Task: estimate the r2SCAN+rVV10 result for Co_{i} in monoclinic arsenic tritelluride (remark: this charge state isn't settled).
Answer: closest cobalt–arsenic distance, charge state +3 2.35 Å, closest cobalt–arsenic distance, charge state +2 2.34 Å, closest cobalt–arsenic distance, charge state 0 2.35 Å and closest cobalt–arsenic distance, charge state -1 2.22 Å